Calculated properties

formula; system; method; remark; difference in outward supercell dipole between the transition state and the starting surface (TS minus surface) [e Å]; Hirshfeld partial charge on the reacting germanium in the transition state [e]; Hirshfeld partial charge on the reacting phosphorus in the transition state [e]; Hirshfeld partial charge on the reacting fluorine in the transition state [e]; dipole change Δμ per cell along the outward surface normal (adsorbed-product state minus starting surface) [e Å]
unpassivated Si₀.₅Ge₀.₅(100), p(2×2) buckled-dimer reconstruction; etch step PF3(g) → F (on 1 Si) + PF2 (on 1 Ge) (PF3 breaking its P-F bond), 1.22 nm² slab model; r²SCAN+rVV10; one random arrangement of the alloy; -0.03; -0.07; 0.41; -0.11; -0.16